{"formula": "GaNb4ScSi3", "sg": "P21", "xc": "r²SCAN", "atomic volume [Å³/atom]": 16.5}
{"formula": "OsFeP8", "sg": "C2", "xc": "r²SCAN", "atomic volume [Å³/atom]": 14.9}